| formula | space group | method | shear modulus G [GPa] | E-modulus [GPa] | Poisson's ratio (μ) | density ρ [g/cm^3] | K [GPa] | universal anisotropy | experiment |
|---|---|---|---|---|---|---|---|---|---|
| SrPdCuGe2 | I-4m2 | DFT (r2SCAN) | 36.2 | 94.9 | 0.31 | 6.97 | 83.7 | 0.29 | - |
| pre-perovskite PbTiO3 | I4/m | DFT (r2SCAN) | 42.0 | 104 | 0.24 | 6.84 | 60.6 | 0.62 | PbTiO3 (P4mm): Young's modulus = 81 GPa (298 K), density = 7.9 g/cm³ (single crystal); PbTiO3 (phase not stated): Poisson's ratio = 0.2 (approximate, ceramic with PbTiO3 main phase); PbTiO3 (tetragonal perovskite, P4mm): bulk modulus = 85.7 GPa (X-ray diffraction) |